According to PET-OMat-S (machine-learned potential), titanium molybdenum germanide (Ti₃MoGe₂) (P-3m1, trigonal) has a formation energy from the elements of -0.5 eV per atom.

According to PBEsol, intermetallic MnFe₂In (P4/mmm, tetragonal) has a formation energy from the elements of 0.2 eV per atom.

According to TM, intermetallic Mn₃Fe₂Co (Pm, monoclinic) (remark: doubtful: it includes the strain energy of another functional's geometry) has a formation energy from the elements of 0.1 eV per atom.

According to SevenNet-0 (machine-learned potential), scandium indium selenide (ScInSe₂) (R-3m, rhombohedral) has a formation energy from the elements of -1.2 eV per atom.

According to PBEsol, CaCu₂GeTe₄ (Aem2, orthorhombic) has a formation energy from the elements of -0.3 eV per atom.

According to HSE06, Zn₂Mg₂S₃Te (Pmmm, orthorhombic) (remark: doubtful: it includes the strain energy of another functional's geometry) has a formation energy from the elements of -0.9 eV per atom.

According to PBEsol, mercury manganese selenide (HgMn₆Se₇) (I-4m2, tetragonal) has a formation energy from the elements of -0.2 eV per atom.

At the MACE-MPA-0 (machine-learned potential) level, Ir₄La₂Si₄ON (P4/mmm, tetragonal) shows a formation energy from the elements of -1.3 eV per atom.